Q: What does r2SCAN-D4//ωB97X-D3(BJ) give for the gas-phase DEA reaction NbFCl4 + e⁻ → NbFCl3 + Cl⁻ (remark: not checked against measurements)?
A: The thermodynamic threshold (T = 0 K) is -0.25 eV.

Task: estimate the CCSD(T)//ωB97X-D3(BJ) result for the fragmentation of gaseous SnCl(OH)3 into SnCl(OH)2 and OH⁻ upon electron capture (remark: not checked against measurements).
Answer: thermodynamic threshold (T = 0 K) 2.04 eV

Q: What does CCSD(T)//ωB97X-D3(BJ) give for the gas-phase dissociative electron attachment e⁻ + SiOF2 → SiF2⁻ + O (remark: not checked against measurements)?
A: The thermodynamic threshold (T = 0 K) is 4.98 eV.

Task: estimate the B2GP-PLYP-D3(BJ)//ωB97X-D3(BJ) result for the gas-phase dissociative ionization e⁻ + Hf(OMe)4(OH2) → Hf(OMe)3(OH2)⁺ + OCH3 + 2 e⁻ (remark: not checked against measurements).
Answer: thermodynamic threshold (T = 0 K) 9.55 eV

Q: What does B2GP-PLYP-D3(BJ)//ωB97X-D3(BJ) give for the gas-phase electron-impact dissociative ionization Si(SiH3) + e⁻ → SiH3⁺ + Si + 2e⁻ (remark: not checked against measurements)?
A: The thermodynamic threshold (T = 0 K) is 10.47 eV.

Q: What does r2SCAN-D4//ωB97X-D3(BJ) give for the gas-phase dissociative electron attachment e⁻ + Zn(dmae)2 → Zn(dmae)⁻ (rearranged) + dmae (dmae: 2-dimethylaminoethoxo) (remark: not checked against measurements)?
A: The thermodynamic threshold (T = 0 K) is 2.70 eV.

Q: What does r2SCAN-D4//ωB97X-D3(BJ) give for the gas-phase dissociative electron attachment e⁻ + RuEt(CO) → Ru(CO) + C2H5⁻ (remark: not checked against measurements)?
A: The thermodynamic threshold (T = 0 K) is 2.81 eV.

Q: What does B2GP-PLYP-D3(BJ)//ωB97X-D3(BJ) give for the gas-phase ion-pair formation e⁻ + SnH2(OMe2) → SnH2⁻ + Me2O⁺ + e⁻ (remark: not checked against measurements)?
A: The thermodynamic threshold (T = 0 K) is 9.39 eV.

Q: What does r2SCAN-D4//ωB97X-D3(BJ) give for the polar dissociation of an isolated TiF2 molecule to TiF⁺ and F⁻ by electron impact (remark: not checked against measurements)?
A: The thermodynamic threshold (T = 0 K) is 10.29 eV.

Task: estimate the CCSD(T)//ωB97X-D3(BJ) result for dissociative electron ionisation of an isolated SiBr2I2 molecule into SiBrI2⁺, atomic bromine and 2 outgoing electrons (remark: not checked against measurements).
Answer: thermodynamic threshold (T = 0 K) 10.92 eV

Q: What does PBE0-D3(BJ)//ωB97X-D3(BJ) give for the gas-phase dissociative ionization e⁻ + AsCl2(NEtMe) → AsCl(NEtMe)⁺ + Cl + 2 e⁻ (remark: not checked against measurements)?
A: The thermodynamic threshold (T = 0 K) is 10.05 eV.

Task: estimate the CCSD(T)//ωB97X-D3(BJ) result for the gas-phase dissociative ionization e⁻ + FeMe → Fe + CH3⁺ + 2 e⁻ (remark: not checked against measurements; spin-contaminated).
Answer: thermodynamic threshold (T = 0 K) 11.50 eV

Q: What does PBE0-D3(BJ)//ωB97X-D3(BJ) give for the gas-phase ion-pair formation e⁻ + InEt → In⁺ + C2H5⁻ + e⁻ (remark: not checked against measurements)?
A: The thermodynamic threshold (T = 0 K) is 8.06 eV.

Task: estimate the r2SCAN-D4//ωB97X-D3(BJ) result for the gas-phase electron-impact dissociative ionization VI3 + e⁻ → I⁺ + VI2 + 2e⁻ (remark: not checked against measurements; includes a large, rough spin-orbit shift).
Answer: thermodynamic threshold (T = 0 K) 12.74 eV

Task: estimate the B2GP-PLYP-D3(BJ)//ωB97X-D3(BJ) result for the gas-phase dissociative electron attachment e⁻ + Ta(OMe)5 → Ta(OMe)4 + OCH3⁻ (remark: not checked against measurements).
Answer: thermodynamic threshold (T = 0 K) 3.06 eV

Q: What does PBE0-D3(BJ)//ωB97X-D3(BJ) give for the gas-phase DEA reaction AsH(OH) + e⁻ → As(OH) + H⁻ (remark: not checked against measurements)?
A: The thermodynamic threshold (T = 0 K) is 2.17 eV.

Q: What does CCSD(T)//ωB97X-D3(BJ) give for the gas-phase dissociative ionization e⁻ + SiH(NH2) → SiH + NH2⁺ + 2 e⁻ (remark: not checked against measurements)?
A: The thermodynamic threshold (T = 0 K) is 15.62 eV.

Task: estimate the PBE0-D3(BJ)//ωB97X-D3(BJ) result for the gas-phase DEA reaction TiCl3(NC4H8) + e⁻ → TiCl2(NC4H8) + Cl⁻ (ligand: pyrrolidino) (remark: not checked against measurements).
Answer: thermodynamic threshold (T = 0 K) 0.60 eV

Q: What does ωB97M-V//ωB97X-D3(BJ) give for the gas-phase dissociative ionization e⁻ + InMe(NCO) → InMe + NCO⁺ + 2 e⁻ (remark: not checked against measurements)?
A: The thermodynamic threshold (T = 0 K) is 14.24 eV.

Q: What does PBE0-D3(BJ)//ωB97X-D3(BJ) give for the capture of a free electron by vapor-phase W(CO)2(NH3) with dissociation to W(CO)(NH3)⁻ + CO (remark: not checked against measurements)?
A: The thermodynamic threshold (T = 0 K) is 1.79 eV.

Task: estimate the r2SCAN-D4//ωB97X-D3(BJ) result for the gas-phase electron-impact dissociative ionization InH2Br + e⁻ → H⁺ + InHBr + 2e⁻ (remark: not checked against measurements).
Answer: thermodynamic threshold (T = 0 K) 16.38 eV

Task: estimate the r2SCAN-D4//ωB97X-D3(BJ) result for the gas-phase ion-pair formation e⁻ + MoCp2(OMe)2 → MoCp(OMe)2⁺ + Cp⁻ + e⁻ (remark: not checked against measurements).
Answer: thermodynamic threshold (T = 0 K) 6.29 eV

Task: estimate the PBE0-D3(BJ)//ωB97X-D3(BJ) result for the polar dissociation of an isolated AsHF molecule to AsH⁺ and F⁻ by electron impact (remark: not checked against measurements).
Answer: thermodynamic threshold (T = 0 K) 10.55 eV

Task: estimate the r2SCAN-D4//ωB97X-D3(BJ) result for the gas-phase ion-pair formation e⁻ + GaMeEt → GaEt⁺ + CH3⁻ + e⁻ (remark: not checked against measurements).
Answer: thermodynamic threshold (T = 0 K) 8.87 eV